First-principles data

Within an optimally tuned hybrid (PBE-based), lithium yttrium fluoride (P4/nbm) is found to have a tuned share of exact exchange at short range of 44.3 % and a spread of the Wannier function that it's tuned on of 0.58 Å².
The (010) facet of MoTiZnO₆ (Pbcn) was studied in DFT (r2SCAN), where its ionization energy equals 7.36 eV.
Within r2SCAN+rVV10, Te₂Se (P2/c) (temperature: 300) is found to have a lattice thermal conductivity in its best direction at 300 K by the Boltzmann equation in r2SCAN of 1.48 W/(m K), a mean lattice thermal conductivity with one isotope of each element at 300 K by the Boltzmann equation in r2SCAN of 0.92 W/(m K), a share of the heat-carrying phonons' scattering that is by four-phonon collisions at 300 K by the Boltzmann equation in r2SCAN of 18.6 %, a free path beyond which half of the heat is carried at 300 K by the Boltzmann equation in r2SCAN of 8.0 nm, a lattice thermal conductivity along a at 300 K by the Boltzmann equation in r2SCAN of 1.48 W/(m K) and a lattice thermal conductivity along b at 300 K by the Boltzmann equation in r2SCAN of 0.76 W/(m K).
Sn₂HgAs₂ (Pnnm) was studied in r2SCANh, where its net moment equals 0.00 μB/atom.